First-principles data

Rb$_{3}$OsO$_{6}$H$_{2}$ (#11) by r2SCAN -> osmium site moment 0.35 μ_B
Fe6NiGaN2 (Fm-3m) by r2SCAN -> iron site moment 2.35 μ_B, nickel site moment 0.85 μ_B, gallium site moment -0.16 μ_B, nitrogen site moment 0.04 μ_B
GdLiNa$_{2}$I$_{6}$ (#5) by r2SCAN+rVV10 -> gadolinium site moment 7.01 μ_B
Al$_{5}$Ir$_{6}$Mn (#65) by r2SCAN -> manganese site moment 3.87 μ_B
Li2CoP4O12 (C2/c) by r2SCAN+U -> cobalt site moment 2.64 μ_B
CoFe$_{2}$Ti$_{3}$ (#164) by r2SCAN -> cobalt site moment 1.29 μ_B
VBa$_{2}$S$_{4}$ (#11) by r2SCAN+rVV10 -> vanadium site moment 0.85 μ_B
Ga$_{2}$FeZr$_{8}$ (#12) by r2SCAN -> iron site moment 0.45 μ_B
Pd$_{2}$Fe (#164) by r2SCAN -> iron site moment 3.31 μ_B, palladium site moment 0.31 μ_B
VRb$_{2}$S$_{3}$ (#63) by r2SCAN+rVV10 -> vanadium site moment 0.99 μ_B
Pd$_{4}$FeNb (#65) by r2SCAN -> niobium site moment -0.45 μ_B, iron site moment 3.04 μ_B
MoIn$_{3}$O$_{7}$ (#4) by r2SCAN+U -> molybdenum site moment 0.48 μ_B
FeCrVSi (#216) by r2SCAN -> vanadium site moment -0.67 μ_B, chromium site moment 1.07 μ_B, iron site moment 0.64 μ_B
ordered Cs$_{0.5}$Na$_{0.5}$VCl$_{4}$ (#148) by r2SCAN+U+rVV10 -> vanadium site moment 1.66 μ_B
Ir$_{3}$NiCa$_{2}$Ge$_{4}$ (#115) by r2SCAN -> nickel site moment 0.33 μ_B
MnBa$_{2}$S$_{4}$ (#62) by r2SCAN+rVV10 -> manganese site moment 2.71 μ_B
Mn$_{2}$LaC$_{2}$ (#139) by r2SCAN -> lanthanum site moment -0.16 μ_B, manganese site moment 1.71 μ_B, carbon site moment -0.14 μ_B
ZnMn$_{2}$C (#166) by r2SCAN -> manganese site moment 2.46 μ_B, zinc site moment -0.09 μ_B, carbon site moment -0.28 μ_B
MnV2SbO8 (Cmmm) by r2SCAN+U -> manganese site moment 3.37 μ_B, vanadium site moment 0.90 μ_B
MnSrF$_{6}$ (#148) by r2SCAN+U -> manganese site moment 2.50 μ_B
Pd$_{9}$Cr$_{2}$V (#123) by r2SCAN -> vanadium site moment 1.66 μ_B
AgPdIrO6 (P-31c) by r2SCAN -> silver site moment -0.05 μ_B, palladium site moment 0.04 μ_B, iridium site moment 0.73 μ_B, oxygen site moment 0.13 μ_B
CoPtCrO6 (C2/c) by r2SCAN+U -> cobalt site moment 2.93 μ_B, platinum site moment 0.25 μ_B, chromium site moment -1.84 μ_B
RbCeFeS3 (Cmcm, orthorhombic) by r2SCAN+rVV10 -> cerium site moment -0.77 μ_B, iron site moment 3.22 μ_B